DFT results

Formula; Symmetry; System; Theory; ΔE_sub [eV]
ordered Sn0.2Si0.8C; P3m1, No. 156; Sb_{Si} (site 1 of 4), site fraction 1/16; MACE-MPA-0 (machine-learned potential); 3.13